| crystal | case | functional | remark | result |
|---|---|---|---|---|
| amorphous InGaZnO4 of low density (5.24 g/cm³) | Zn atom (neighbours O at 1.93, 2.06, 2.18 and 2.30 Å; H at 1.78 Å; nearest metal Zn at 2.82 Å; 1.78 Å from the defect) at an O vacancy holding one H (charge 0; as H on metal; the missing O was bonded to 1 Ga and 2 Zn; nearest metals Ga at 1.8 Å, Zn at 1.9 Å, Zn at 2.1 Å, Zn at 2.8 Å and Zn at 3.8 Å) | LAK on r2SCAN geometries | a learned potential made the glass; it may ionize in a larger cell; this form is never the stable one in HSE06 | spin-up minus spin-down s-electron count in the atomic PAW sphere 0.012 electrons; on-site p spin magnetisation within the PAW radius 0.010 electrons; d-orbital spin population in the atom's PAW sphere 0.006 electrons |
| a-In–Ga–Zn–O with cation ratio In:Ga:Zn = 4:2:3 | In atom (neighbours O at 2.08, 2.11, 2.16, 2.18 and 2.23 Å; nearest metal In at 3.30 Å; 2.34 Å from the defect) at an O vacancy (charge +1; the missing O was bonded to 4 In; nearest metals In at 2.2 Å, In at 2.3 Å, In at 2.4 Å, In at 2.5 Å and In at 3.2 Å) | LAK on r2SCAN geometries | a learned potential made the glass; it may ionize in a larger cell; this form is never the stable one in HSE06 | spin-up minus spin-down s-electron count in the atomic PAW sphere 0.014 electrons; on-site p spin magnetisation within the PAW radius 0.006 electrons; d-orbital spin population in the atom's PAW sphere 0.004 electrons |
| Ga-Zn-O in the amorphous phase (Ga:Zn at. ratio 1:1) | Ga atom (neighbours O at 1.87, 1.88, 1.98 and 2.04 Å; nearest metal Ga at 2.80 Å; 1.64 Å from the defect) at an O vacancy (charge +1; the missing O was bonded to 1 Ga and 2 Zn; nearest metals Ga at 1.6 Å, Zn at 1.9 Å, Zn at 1.9 Å, Zn at 3.4 Å and Zn at 3.5 Å) | r²SCAN | a learned potential made the glass; this form is never the stable one in HSE06 | spin-up minus spin-down s-electron count in the atomic PAW sphere 0.034 electrons; on-site p spin magnetisation within the PAW radius 0.033 electrons; d-orbital spin population in the atom's PAW sphere 0.010 electrons |
| amorphous In-Ga-Zn oxide (In:Ga:Zn = 1:1:2) | O atom (neighbours Ga at 1.88 Å (which has 4 O), Zn at 2.06 Å (4 O), In at 2.11 Å (5 O); 2.51 Å from the defect) at an O vacancy holding two H (charge +1; as two H on metals; the missing O was bonded to 1 Ga and 2 Zn; nearest metals Ga at 1.9 Å, Zn at 2.0 Å, Zn at 2.2 Å, Zn at 3.2 Å and Ga at 3.3 Å) | LAK on r2SCAN geometries | a learned potential made the glass; the structure isn't a minimum in HSE06; this form is never the stable one in HSE06 | spin-up minus spin-down s-electron count in the atomic PAW sphere 0.002 electrons; on-site p spin magnetisation within the PAW radius 0.074 electrons |
| a-In–Ga–Zn–O with cation ratio In:Ga:Zn = 1:3:6 | O atom (neighbours Ga at 1.92 Å (which has 4 O), Zn at 1.96 Å (4 O), In at 2.09 Å (5 O); 1.95 Å from the defect) at an O vacancy (charge +1; the missing O was bonded to 1 In, 2 Ga and 1 Zn; nearest metals Ga at 1.7 Å, Zn at 1.9 Å, In at 2.5 Å, Ga at 2.7 Å and Ga at 3.0 Å) | r²SCAN | a learned potential made the glass; it may ionize in a larger cell; this form is never the stable one in HSE06 | spin-up minus spin-down s-electron count in the atomic PAW sphere 0.011 electrons; on-site p spin magnetisation within the PAW radius 0.031 electrons |
| Ga-Zn-O in the amorphous phase (Ga:Zn at. ratio 5:1) | Ga atom (neighbours O at 1.86, 1.87, 1.91 and 1.91 Å; nearest metal Ga at 2.84 Å; 1.83 Å from the defect) at an O vacancy (charge +1; the missing O was bonded to 3 Ga; nearest metals Ga at 1.7 Å, Ga at 1.8 Å, Ga at 2.3 Å, Ga at 3.4 Å and Ga at 3.4 Å) | HSE06 on r2SCAN geometries | a learned potential made the glass; this form is never the stable one in HSE06 | spin-up minus spin-down s-electron count in the atomic PAW sphere 0.018 electrons; on-site p spin magnetisation within the PAW radius 0.032 electrons; d-orbital spin population in the atom's PAW sphere 0.017 electrons |
| amorphous In-Ga oxide (In:Ga = 1:5) | In atom (neighbours O at 2.06, 2.12, 2.16, 2.17, 2.27 and 2.36 Å; nearest metal Ga at 3.06 Å; 4.3 Å from the defect) at an O vacancy holding one H (charge 0; as H on metal; the missing O was bonded to 1 In and 2 Ga; nearest metals Ga at 1.8 Å, In at 2.1 Å, Ga at 2.7 Å, Ga at 3.5 Å and Ga at 3.6 Å) | r²SCAN | a learned potential made the glass; it may ionize in a larger cell; this form is never the stable one in HSE06 | spin-up minus spin-down s-electron count in the atomic PAW sphere 0.005 electrons; on-site p spin magnetisation within the PAW radius 0.001 electrons; d-orbital spin population in the atom's PAW sphere 0.000 electrons |